When Hf4Zr3Ti3Rh2 (No. 166) (2/2 SL) is calculated with DFT (r2SCAN), the average volume per atom is 19.6 Å3/atom.
When Mg2Cd2Hg2S4TeSe (No. 8) (1/1 SL) is calculated with DFT (PBEsol), the E_f is -0.63 eV per atom.
We ran DFT (r2SCAN) on YNi2Ge2 (P4/nmm) and found that its near-Fermi-level density of states (DOS, window half-width ≈ 0.4 eV) is 0.519 states/eV per atom.
We ran DFT (LDA) on Ti4WRu3 (No. 123) and found that its near-Fermi-level density of states (DOS, window half-width ≈ 0.4 eV) is 0.556 states/eV per atom.